Simulation summary

monoclinic Mg$_2$CoZn$_2$Hg in C2/m, No. 12 | r2SCAN | ⟨d$_{NN}$⟩ (Hg site, 12-fold coordination): 2.819 Å